* F8 Se1 Si1 (I-4): r²SCAN+rVV10 formation energy -2.57 eV/atom
* ordered LaBeGe0.5Si0.5 (P-6m2): r2SCAN largest atomic moment 0.20 μB, magnetisation 0.13 T, size of the spin polarisation at Fermi level 33 %